Simulation summary

Crystal & Space group & Case & Functional & Remark & Result \\
\hline
TaSnS3Se & P3m1 & - & PBEsol & - & density of states within about 0.2 eV of the Fermi energy 0.353 states/eV per atom \\
GeSb2Se2Te2 & - & 2D slab, at the lattice parameters of SnSb2Se2Te2 & LDA & - & ⟨d_NN⟩ 2.868 angstrom; thickness d from the bottommost to the topmost atom 10.08 angstrom; average distance from the Ge site to its 6 nearest neighbors 2.921 angstrom \\
L12 NbCo3 & Pm-3m & -3% biaxial strain in the (001) plane & PET-OMAD-S (machine-learned potential) & without LO-TO splitting & highest-frequency Γ mode without LO–TO splitting 281 1/cm \\
rhombohedral AlLaO3 & - & at the lattice parameters of AlInO3 & PBEsol & - & m_h* (harmonic average over directions) 0.869 m₀ \\